First-principles data

Formula, Case, Theory, Remark, Stable charge state q at EF = EV (amorphous InGa3Zn2O8) [e], Charge state of lowest formation energy at the conduction band minimum of amorphous InGa3Zn2O8 [e]
interstitial-type F defect near the boundary of non-crystalline HfO2 on non-crystalline InGa3Zn2O8, "within the a-HfO2 film, 0.1 Å away from interface no. 1, (1 Hf, 1 Zn)-coordinated at net charge +1, (2 Hf, 1 Zn)-coordinated at net charge -1", HSE06 hybrid DFT, one site in one model; shallow levels aren't counted, 1, -1
O vacancy with added H near the amorphous Al2O3/amorphous InGa3Zn2O8 interface, 1.2 Å into the a-Al2O3 from interface 1, HSE06 hybrid DFT, one site in one model; shallow levels aren't counted; the passivant doesn't stay bonded at the defect; includes a wider rearrangement of the stack; its depth differs with its charge, 3, 1